Computed values

r2SCAN ΔSCF on r2SCAN+rVV10 geometries gives an N atom (in C6H20AlN3; bonded to H, 2 C and Al; donating an H bond to O; N-C 1.48 to 1.49 Å, N-Al 1.98 Å) of reacted Al(NMe2)3 (turned into C6H20AlN3 (with H2 from the slab, on O)) on α-quartz SiO$_2$(0001) surface at a geminal hydroxyl coverage of 9.7 nm⁻² (adsorbate coverage of 0.70 per nm²) (remark: its lab check passed, but had no case like this; other products may be lower) a core-level N 1s binding energy (from the vacuum level of the adsorbate-free surface, calibrated to one measured line) of 407.11 eV.

HSE06 gives the N$_\text{O}$–Li$_\text{i}$ center in monoclinic hafnium oxide (charge +1, spin 1/2, on the O site with 3 Hf at a mean 2.08 Å, about C1 symmetry, nucleus: O with 3 Hf at 2.05 to 2.14 Å, 2.81 Å from the atom with the most spin) (remark: this charge is never the stable one) an isotropic ¹⁷O hyperfine coupling a of -8.70 MHz, an axial ¹⁷O hyperfine coupling b (A∥ = a + 2b) of -5.36 MHz, a quadrupole coupling eQVzz/h of ¹⁷O of 0.72 MHz, a field-gradient asymmetry η of 0.77, a net spin on the atom (in its Voronoi cell) of 0.032 electrons and a net s spin on the atom (in its PAW sphere) of 0.001 electrons.